First-principles data

[r2SCAN on HSE06 geometries] monoclinic ZrO2 [P21/c], Ge on Zr's site next to Ta on Zr's site, charge 0, spin 1/2, about C1 symmetry, nucleus: Ta with 7 O at 1.96 to 2.25 Å, part of the defect, 3.89 Å from the atom with the most spin (remark: transition-metal guests' couplings missed their lab check; this charge is never the stable one; the isotropic part lacks core polarization; in a test radical the isotropic part was over 25% off the all-electron value): axial component b of the ¹⁸¹Ta hyperfine tensor (A∥ = A_iso + 2b) = 0.75 MHz
[PBEsol on HSE06 geometries] ordered Hf0.5Zr0.5O2 [#7], La_Zr–Ta_Hf center, polar orthorhombic phase, Hf and Zr in alternate (001) planes, charge +1, spin 1/2, about C1 symmetry, nucleus: Ta with 7 O at 1.93 to 2.24 Å, part of the defect, 5.12 Å from the atom with the most spin (remark: transition-metal guests' couplings missed their lab check; a lower, rearranged state exists; the isotropic part lacks core polarization): axial component b of the ¹⁸¹Ta hyperfine tensor (A∥ = A_iso + 2b) = 0.18 MHz